Calculated properties

When Cu₃Ti₂Ca (space group P4/mmm) is calculated with LDA+SOC, the DOS near EF (about ±0.2 eV) is 1.257 states/eV per atom, the highest spin moment of any atom is 0.227 μB and the largest single-atom μ_orb (magnitude) is 0.002 μB.

When Nb₂SrBaO₆ (space group Fm-3m) (under 7.5 GPa) is calculated with DFT-LDA, the DOS near EF (about ±0.2 eV) is 0.213 states/eV per atom.

We ran MS-PBEl on RhRuHf₂ (space group Fm-3m) (cell parameters taken from Ti₂RuRh) and found that its DOS near EF (about ±0.2 eV) is 0.633 states/eV per atom and its avg. Fermi velocity vF is 5.069 10⁵ m/s.

We ran PBEsol+D3(BJ) on antiperovskite ZnCu₃N and found that its DOS near EF (about ±0.2 eV) is 0.431 states/eV per atom.

We ran WC on Ba2InO4 (space group I4/mmm) and found that its DOS near EF (about ±0.2 eV) is 1.165 states/eV per atom.

We ran MS-PBEl on AuNiCa (space group Imma) and found that its DOS near EF (about ±0.2 eV) is 0.481 states/eV per atom.

We ran r2SCAN meta-GGA on WCu5 (space group P-62m) and found that its DOS near EF (about ±0.2 eV) is 0.380 states/eV per atom, its intraband plasma frequency ωp (isotropic average) is 3.102 eV, its free-carrier plasma energy in the ab plane is 3.076 eV, its directionally averaged resistivity–mean free path product is 19.51 10⁻¹⁶ Ω m², its bulk resistivity × MFP, basal plane is 21.80 10⁻¹⁶ Ω m² and its c-axis resistivity–mean free path product is 16.12 10⁻¹⁶ Ω m².

When Ta₆VTi (space group P4/mmm) is calculated with r2SCAN meta-GGA, the DOS near EF (about ±0.2 eV) is 1.518 states/eV per atom.

We ran r2SCAN meta-GGA on Ti5In3 (space group Cmmm) and found that its DOS near EF (about ±0.2 eV) is 1.100 states/eV per atom.

When VMgN₂ (space group R-3m) is calculated with r2SCAN+D3(BJ)-ATM, the DOS near EF (about ±0.2 eV) is 0.598 states/eV per atom and the avg. Fermi velocity vF is 2.926 10⁵ m/s.

We ran r2SCAN meta-GGA on ScW (space group P4/nmm) and found that its DOS near EF (about ±0.2 eV) is 0.764 states/eV per atom, its avg. Fermi velocity vF is 3.257 10⁵ m/s, its intraband plasma frequency ωp (isotropic average) is 3.549 eV, its free-carrier plasma energy in the ab plane is 4.048 eV, its unscreened plasma frequency along c is 2.237 eV and its directionally averaged resistivity–mean free path product is 16.45 10⁻¹⁶ Ω m².

When Sn₂GePb₅ (space group Pm) (+4.5% biaxial strain parallel to (001)) is calculated with PBEsol+SOC, the DOS near EF (about ±0.2 eV) is 0.205 states/eV per atom.

When Sn₃PdSr₂ (space group Cm) is calculated with BEEF-vdW, the DOS near EF (about ±0.2 eV) is 0.410 states/eV per atom.

We ran vdW-DF-cx on GaMo₂Ti (space group P4/mmm) and found that its DOS near EF (about ±0.2 eV) is 0.529 states/eV per atom.

When MoMnF₆ (space group R-3) is calculated with r2SCAN meta-GGA, the DOS near EF (about ±0.2 eV) is 0.634 states/eV per atom, the spin polarization around the Fermi energy is 100 % and the highest spin moment of any atom is 4.294 μB.

When Hf4NiZn (space group Cmmm) (on the lattice of Hf4PdZn) is calculated with BLYP, the DOS near EF (about ±0.2 eV) is 0.574 states/eV per atom.